DFT results

| Formula | Space group | System | Functional | Remark | Result |
|---|---|---|---|---|---|
| ZrTiTe₃ (zirconium titanium telluride) | P2₁/m | (010) face, 5.7 Å thick | r²SCAN+D3(BJ)-ATM | - | vacuum work function 4.7 eV |
| RbAgAu₂Se₂ (rubidium silver gold selenide) | C2/m | - | DFT (PBEsol) | - | aggregate compressional wave velocity VP 1.860 km s⁻¹; transverse sound velocity vt of the polycrystalline aggregate 1.036 km s⁻¹; θD^el 112.3 K |
| intermetallic FeCoPt₂ (010) surface | Cm | 8.0 Å thick | hybrid DFT (HSE06) | - | vacuum work function 4.6 eV |
| La₅YAs₆ (lanthanum yttrium arsenide) | C2/m | (010) face, 12.8 Å thick | DFT (PBEsol) | - | calculated bandgap 0.0 eV |
| intermetallic La₂Pt₂In (100) surface | P4/mbm | 3.9 Å thick | DFT (PBEsol) | - | surface energy γ 1.2 J/m^2 |
| intermetallic Co₅Pd₂ (100) surface | C2/m | 8.4 Å thick | PET-OMat-S (machine-learned potential) | - | surface energy γ 2.0 J/m^2 |
| intermetallic CaYIrZn | C2 | - | DFT (r2SCAN) | - | lattice constant a 4.027 Å; lattice constant b 11.16 Å; cell parameter along the c axis 4.078 Å; density 7.005 g/cm^3; average nearest-neighbour interatomic distance 2.766 Å; Y–neighbour distance averaged over the 7 closest atoms 3.022 Å |
| c-BAs | - | phosphorus dopant on a boron site, on 1 of 27 sublattice sites | r²SCAN+rVV10 | doubtful | substitution energy E_sub 3.6 eV |